Crystal, Space group, Case, Method, Remark, Result
"Rh(C₂H₄)₂* → Rh(C₂H₄)* + C₂H₄* over the Si-terminated (011) facet of RhSi (MnP-type structure, b < a < c)", -, -, r²SCAN+rVV10//rev-vdW-DF2, the same calculation in rev-vdW-DF2 missed its lab check, barrier height from the adsorbed reactant to the transition state 0.96 eV
amorphous indium zinc oxide with an atomic In:Zn ratio of 1:5, -, "O atom (bonded to 1 In and 3 Zn; 2.83 Å from the defect) at interstitial H (charge +1; as a hydroxyl; nearest metals Zn at 2.4 Å, Zn at 2.4 Å, Zn at 2.4 Å, Zn at 2.5 Å and Zn at 2.5 Å)", LAK on r²SCAN geometries, "such values missed their lab check; a learned potential made the glass; the sign means little, as η is near 1", ¹⁷O QCC (C_Q) 2.21 MHz
"hydroxylated monoclinic-phase ZrO₂ (001), bridging OH site density 7.5 per nm²", -, "reaction O-Hf(NEtMe)3* + H2O → O-Hf(NEtMe)2(OH)* + HNEtMe (co-reactant's ligand exchange; following O-H* + Hf(NEtMe)4 → O-Hf(NEtMe)3* + HNEtMe; the grafted Hf is bonded to two O and one OH of the surface), lateral cell area of 1.07 nm²", HSE06-D3(BJ)//r²SCAN+rVV10, r2SCAN+rVV10 missed its lab check on barriers; a higher saddle may lie on the way; the barrier may be largely the molecule's release from another site, Ea (relative to the adsorbed state) 0.77 eV; ETS − E(separated reactants) -0.08 eV; reverse activation barrier measured from the adsorbed final state 1.11 eV
Ru(CH₃C(CH)C(CH₂)CH₃)(CO)₃(ads) → Ru(CO)₃(ads) + CH₃C(CH)C(CH₂)CH₃(ads) on Ru(101̄5), -, -, harmonic transition-state theory on r²SCAN+rVV10//rev-vdW-DF2, the same calculation in rev-vdW-DF2 missed its lab check on barriers, log10 of the forward rate coefficient in s⁻¹ at 200 °C 7.8; log10 of the forward rate coefficient in s⁻¹ at 300 °C 8.7; log10 of the forward rate coefficient in s⁻¹ at 400 °C 9.3; base-10 logarithm of the per-site reverse rate constant in s⁻¹ at 300 °C and unit coverages 6.5
α-cristobalite SiO₂(101) slab with single (Q3) silanols at a coverage of 4.9 nm⁻², -, "C atom (in C12H15HfS; bonded to 3 H and C; one of 2 alike) of the adsorbed product of the step O-Hf(MeCp)2(OMe)* + H2S → O-Hf(MeCp)2(SH)* + MeOH (earlier: Hf(MeCp)2Me(OMe) binds at O-H and loses Me as CH4), adsorbed at a surface density of 0.61 × 10¹⁴ per cm²", r²SCAN on r²SCAN+rVV10 geometries, the product may have lower forms, ground-state QTAIM charge of C 0.04 e; Bader charge of C with the core hole (hole charge included) -1.15 e; Bader electrons gained by the adsorbate upon core-hole creation (overestimates the charge transfer) 0.05; range of initial-state C 1s core-level shifts among like atoms (max − min) 0.18 eV
gas-phase reaction TiCpEt3 → TiCpEt2 + Et, -, -, a collision-limit estimate on PBE0-D3(BJ), not checked against measurements, common logarithm of an upper bound on the high-pressure-limit rate constant in s⁻¹ at 200 °C -2.0; common logarithm of an upper bound on the high-pressure-limit rate constant in s⁻¹ at 300 °C 1.7; common logarithm of an upper bound on the high-pressure-limit rate constant in s⁻¹ at 400 °C 4.4
amorphous hydrogenated silicon carbide (a-SiC:H) containing 42 at.% hydrogen (Si₄₀C₄₄H₆₀ model), -, "reaction Si-Si + HF → Si-F + H-Si of one molecule with one Si-Si bond, at one representative 2.48 Å bond, attacked Si coordinated to 3 C and 1 Si, leaving Si coordinated to 3 C and 1 Si at 99°, 107° and 110° to that bond", r²SCAN on r²SCAN+rVV10 geometries, "barely checked against measurements; the glass is a bond-switching model; other bonds change too; probably about 0.2 eV too low, to judge by coupled cluster on molecules; the highest of 2 saddles", barrier height ΔE‡ relative to the infinitely separated molecule and glass 1.92 eV; Ea (from the molecule's lowest state next to the bond) 2.19 eV
a shorted capacitor of tetragonal (P4mm) PbTiO3 (001) between SrO-ended SrRuO3(001) electrodes, -, "17 cation planes thick, ending in TiO2, cubic perovskite SrRuO3 strained to fit the film, abrupt single-domain model, with Hf in place of all the outermost cations at its top interface, polarized toward the top interface", LDA on r²SCAN+rVV10 geometries, "not checked against measurements; sensitive to spin; a band edge is near the Fermi level in r2SCAN+rVV10, so carriers may spill into the film; sensitive to spin in the reference capacitor; carriers spilled into the film in r2SCAN+rVV10, so barriers and fields reflect a pinned band edge, not the interface in the reference capacitor", Δ(E_CBM − EF) at the top interface relative to the stoichiometric termination 0.04 eV
interstitial O₂ molecule in a-InGaZnO of composition In:Ga:Zn = 1:3:2, -, "cavity-adjacent position occupied in the 0 charge state by spin-triplet O₂, both O atoms uncoordinated by metal", r2SCAN meta-GGA, "a learned potential made the glass; not checked against measurements, and a related check on crystals missed; one site in one model", effective electron–electron correlation energy U 0.01 eV
[ZrCl₂(OH)₂(H₂O)₂](aq) + H⁺(aq) + Cl⁻(aq) = [ZrCl₃(OH)(H₂O)₂](aq) + H₂O, -, -, r²SCAN-D4/SMD//B3LYP-D4 with no outer waters and a literature proton hydration energy, "not checked against measurements, and ωB97M-V/SMD's mean absolute error on binding constants is 8.1 log units", common logarithm of the reaction equilibrium constant at 25 °C 5.5
isolated Cl⁰–Cd⁰ atom pair, -, "lowest-energy electronic solution found, vs. two non-interacting atoms", scalar-relativistic MP2, not checked against measurements, interaction potential at an internuclear distance of 0.8 Å 310.1 eV; interaction potential at an internuclear distance of 0.9 Å 189.2 eV; interaction potential at an internuclear distance of 1 Å 119.5 eV; interaction potential at an internuclear distance of 1.1 Å 77.67 eV; interaction potential at an internuclear distance of 1.2 Å 51.17 eV; interaction potential at an internuclear distance of 1.3 Å 33.62 eV
α-beryllium oxide, -, C replacing O (C_O), DD-RSH-CAM, this charge state isn't settled, "nearest-neighbour C–O distance, charge state +6 1.39 Å; distance of the C atom from the lattice site, charge +6 1.60 Å; nearest-neighbour C–O distance, charge state +4 1.28 Å; distance of the C atom from the lattice site, charge +4 1.59 Å; nearest-neighbour C–O distance, charge state +3 1.23 Å; distance of the C atom from the lattice site, charge +3 0.77 Å"
gaseous NbO2⁺, -, cation of: niobium dioxide, ωB97M-V//ωB97X-D3(BJ), -, spin degeneracy of the electronic ground state 1
"N adsorbed on clean RuAl(110), coverage 16.0 nm⁻²", -, "reaction NH3(g) → N(surface) + 3/2 H2(g), A = 1.00 nm² per surface cell", RPBE//r²SCAN+rVV10, "r2SCAN+rVV10 missed its lab check; a rebuilt layer, which a real surface needn't reach; r2SCAN+rVV10's magnetism here may be an artefact", "integral reaction energy at this coverage, averaged from zero coverage 0.93 eV"
HfCp adsorbed on Si-terminated HfSi(210) (axes b < c < a), -, -, r²SCAN+rVV10//rev-vdW-DF2, the same calculation in rev-vdW-DF2 missed its lab check, "formation energy relative to Hf(s), CH₄(g) and H₂(g) 5.02 eV"
amorphous InGaZnO₄ generated with a cooling rate of 270 K/ps, -, "Zn atom (bonded to 3 O; to 4 O without the defect; 1.75 Å from the defect) at an O vacancy (charge 0; the missing O was bonded to 1 In, 1 Ga and 2 Zn; nearest metals In at 1.6 Å, Zn at 1.8 Å, Ga at 2.3 Å, Zn at 2.8 Å and Ga at 3.4 Å)", r2SCAN meta-GGA, not checked against measurements; a learned potential made the glass; with the core hole its sign may differ, initial-state zinc 1s core-electron binding energy minus its mean value in the film without defects 0.72 eV; initial-state zinc 1s core-electron binding energy minus that of the same atom without the defect 0.35 eV
"nitrogen incorporated in place of oxygen in an amorphous oxide of In, Ga and Zn in the atomic ratio 5:1:3", -, host O site with Ga/Zn/In/In neighbours originally at 1.92/2.14/2.26/2.28 Å, HSE06 hybrid DFT, "a learned potential made the glass; not checked against measurements, and a related check on crystals missed; a single hole may be bound too weakly; one site in one model", donor level (0/+) below Ec 0.08 eV; acceptor level (-/0) below Ec 1.15 eV; donor level (0/+) above Ev 2.02 eV; acceptor level (-/0) above Ev 0.95 eV
GaAs (gallium arsenide), F4̄3m, "Mg solute atom at an Ga lattice site, coherent TB on (111),, rotation twin, q = -1, ΔE = E(defect at twin) − E(defect in bulk on the polar fault's lower-energy side)", HSE06 on r²SCAN geometries (VASP), not checked against measurements; uncertain by about 0.005 eV from the potential step across the fault, site energy at 1.2 Å from the fault center toward the anion face (hexagonal stacking) -0.023 eV; segregation energy in a cubic-stacked layer 2.0 Å from the fault centre towards the cation face -0.014 eV
"O vacancy with two H inside, in amorphous InGaZnO (cation ratio In:Ga:Zn = 2:3:1)", -, "per-site values, averaged", HSE06 + transition-state theory with r²SCAN prefactors, a learned potential made the glass; not checked against measurements; in r2SCAN it would probably ionise first at some sites; a larger cell would probably lower r2SCAN's barrier at some sites, "log10 hop frequency per second over the lowest barrier taking two H bonded to metals to H₂, charge 0, 100 °C -4.7; log10 hop frequency per second over the lowest barrier taking two H bonded to metals to H₂, charge 0, 250 °C 0.5; log10 hop frequency per second over the lowest barrier taking two H bonded to metals to H₂, charge 0, 400 °C 3.4"
"Y/Nb co-substituted Pca2₁ ZrO₂ (Y on 3.12% of cation sites, Nb on 3.12% of cation sites)", -, "cell relaxed to zero stress, single Zr₃₀YNbO₆₄ SQS, lowest-energy polarization inversion path found with no imposed uniformity, 32 f.u.", DFT-LDA, not checked against measurements, ferroelectric switching barrier 27.9 meV per formula unit
"bare NiSi(010), in the setting Pnma, whose b is the shortest axis versus amorphous SiO2 with 4.1 OH per nm²", -, "initial uptake of MoCl5 after the inhibitor aniline (100 Pa; a full layer wherever it stays), precursor partial pressure 10 Pa", transition-state theory on rev-vdW-DF2//r²SCAN+rVV10 (no better than guessing on published processes), "this method missed its lab check on sticking probabilities; first steps on ideal surfaces, not a film's selectivity; one patch of a glass that a learned potential made; the limits are for a further step that takes 1 s or no time; the slab has a lower form; this approach missed its lab check on selectivity; uptake on NiSi(010) is rough; uptake on SiO2 may be too low", lower-bound estimate of the decadic logarithm of the uptake-rate ratio of NiSi(010) to SiO₂ at 400 °C 0.3; lower-bound estimate of the decadic logarithm of the uptake-rate ratio of NiSi(010) to SiO₂ at 550 °C -2.2; upper limit of the common logarithm of the ratio of the uptake rate on the (010) surface of NiSi to that on SiO₂ at 400 °C 2.5; upper limit of the common logarithm of the ratio of the uptake rate on the (010) surface of NiSi to that on SiO₂ at 550 °C 2.8
Os (osmium), P6₃/mmc, slip by 1/3[1̄21̄0] on the (101̄1) plane, RPBE on r²SCAN geometries, not checked against measurements, unstable stacking fault energy γ_usf with in-plane relaxation also allowed 1790 mJ/m²
gas-phase dissociative electron attachment e⁻ + GaMe2(nPr) → GaMe2⁻ + nPr, -, -, r²SCAN-D4//ωB97X-D3(BJ), not checked against measurements, "Eth (thermochemical, 0 K) 1.90 eV"
tetragonal (P42/nmc) ZrO2 with Ge on 6.25% of the cation sites, -, "clamped to the polar phase's (001) plane at -2% biaxial strain, in its own lowest orientation, one quasi-random Zr30Ge2O64 cell", r²SCAN+rVV10, -, average Z*_Born(Ge) 3.91 e; average Z*_Born(Zr) 5.44 e; average Z*_Born(O) -2.67 e